Within PET-MAD-S 1.6 (machine-learned potential), P4 Se3 Te1 Y8 [Imm2, #44] is found to have a bulk modulus of 67 GPa. Within PET-OMAD-S (machine-learned potential), Ag2 Cu1 Y3 [P4/mmm, #123] is found to have a bulk modulus of 70 GPa. Within MACE-MPA-0 (machine-learned potential), As1 Co1 P1 [P2$_1$/c, #14] is found to have a bulk modulus of 162 GPa. Within Stillinger-Weber (force field), ordered Hg$_{0.25}$Zn$_{0.75}$Se [P3m1, #156] is found to have a bulk modulus of 62 GPa. Within SevenNet-l3i5 (machine-learned potential), Co4 Ni4 Sc1 Ti3 [Cm, #8] is found to have a bulk modulus of 158 GPa. Al2 As1 In1 Sb2 [Imm2, #44] was studied in DFT-PBEsol, where its bulk modulus equals 55 GPa. WPt3CuAg [I4/mmm] was studied in PET-OMAD-S (machine-learned potential), where its bulk modulus equals 208 GPa. Ba3SrTa2O9 [P-3m1] was studied in DFT (r2SCAN), where its bulk modulus equals 109 GPa. Ag2 Mg1 Se4 Ti1 [I-4, #82] was studied in DFT (r2SCAN), where its bulk modulus equals 52 GPa. In2AlGa5Sb2As6 [Fmm2] was studied in PET-OMat-S (machine-learned potential), where its bulk modulus equals 52 GPa. Within DFT-PBEsol, In2 La3 Zn1 [P-3m1, #164] is found to have a bulk modulus of 52 GPa. Ga3 Rh2 Ru1 [P-3m1, #164] was studied in SevenNet-l3i5 (machine-learned potential), where its bulk modulus equals 188 GPa.